DFT results

We ran MACE-MPA-0 (machine-learned potential) on MgN2Sn (No. 160) (remark: without LO-TO splitting) and found that its top zone-centre optical mode is 633 1/cm.
When S4SnV (No. 10) (on the lattice of VSnSe4) is calculated with HSE06, the computed band-gap energy is 0.00 eV.
When Se2TaTe2W (No. 187) (-1% uniaxial strain along [1-100]) is calculated with rev-vdW-DF2, the cell parameter a is 3.462 Å, the unit-cell edge length c is 13.51 Å, the mass per unit volume is 9.155 g/cc, the average nearest-neighbour interatomic distance is 2.666 Å, the d_min(Se–first shell) is 2.607 Å and the longest Se–X distance (X = first-shell neighbor) is 2.615 Å.
When Cd4MgO5 (No. 160) is calculated with AM05, the cell volume per atom is 15.5 Å3/atom.
We ran rSCAN on Bi2Ge2Te5 (No. 160) (+2.25% biaxial strain in the (0001) plane) and found that its electron effective mass is 0.34 m_0.
We ran PBEsol on TiPtAl2 (Pmc21) and found that its density of electronic states g(E) within roughly 0.2 eV on either side of the Fermi level is 0.752 states/eV per atom.
We ran PBEsol on O4TiV (No. 119) (+2.25% biaxial strain in the (110) plane, other dimensions held) and found that its average nearest-neighbour interatomic distance is 1.938 Å, its d_min(V–first shell) is 1.931 Å and its longest V–X distance (X = first-shell neighbor) is 1.944 Å.
When Rb3FeSi2O7 (C2/c) is calculated with r²SCAN, the net magnetization is 0.00 μ_B/atom.
When B2Ru (No. 59) (-1.6% uniaxial strain along [100]) is calculated with revPBE, the density of electronic states g(E) within roughly 0.2 eV on either side of the Fermi level is 0.197 states/eV per atom.
We ran PBEsol+D3(BJ) on CuO (No. 194) (+3% biaxial strain in the (0001) plane) (remark: doubtful) and found that its density of electronic states g(E) within roughly 0.4 eV on either side of the Fermi level is 1.057 states/eV per atom.
We ran r2SCAN+SOC on Ba2NbO6Zr (No. 123) (+2% uniaxial strain along [100]) and found that its computed band-gap energy is 0.00 eV.
When Hf2KO6Sc (No. 38) is calculated with PBEsol, the computed band-gap energy is 3.54 eV.
When CoNiGe4 (R-3m) (on the lattice of RuNiGe4) is calculated with PBEsol, the computed band-gap energy is 0.00 eV.
We ran PBEsol on As2PbSn (No. 122) (remark: doubtful) and found that its density of electronic states g(E) within roughly 0.2 eV on either side of the Fermi level is 0.164 states/eV per atom.
When AuITe2 (No. 51) (-3% biaxial strain in the (001) plane) is calculated with LAK (remark: doubtful), the density of electronic states g(E) within roughly 0.2 eV on either side of the Fermi level is 0.100 states/eV per atom.
We ran rVV10 on Ga2NI (P3m1) and found that its cell volume per atom is 22.5 Å3/atom.